anti-CdCl2-type cesium monoxide (space group #166) was studied in AM05, where its computed E_gap equals 0.85 eV. Measurements on Cs2O (R-3m) find a band gap of 2.0 eV (n-type).
orthorhombic BaCrO3Rb (space group #64) was studied in PBE+U, where its formation energy per atom equals -2.25 eV atom⁻¹.